crystal  system  method  remark  result
Ru(0001) slab with an ordered (2×2) overlayer of O adatoms in threefold hcp positions (¼ monolayer)  P atom (bonded to 3 O and C) of intact adsorbed BuPO3H2, at a coverage of 0.57/nm²  r2SCAN ΔSCF on r2SCAN+rVV10 geometries  not checked against measurements  core-level P 2p3/2 binding-energy shift (relative to P bonded to 3 O and C in gaseous BuPO3H2, after adding the adsorbate-free surface's work function) -0.61 eV; initial-state part of the P 2p3/2 shift (relative to P bonded to 3 O and C in gaseous BuPO3H2, after adding the adsorbate-free surface's work function) 1.37 eV; final-state (screening) part of the P 2p3/2 shift (relative to P bonded to 3 O and C in gaseous BuPO3H2, after adding the adsorbate-free surface's work function) -1.98 eV
clean (110) surface of tungsten  P atom (bonded to 3 H, and to W of the surface) of intact adsorbed PH3, at a coverage of 0.88/nm²  RPBE ΔSCF on r2SCAN+rVV10 geometries  not checked against measurements; at best metastable, as a reacted form is lower  XPS chemical shift of P 2p3/2 vs. P bonded to 3 H in PH3(g) (adsorbate-free surface work function added) -1.72 eV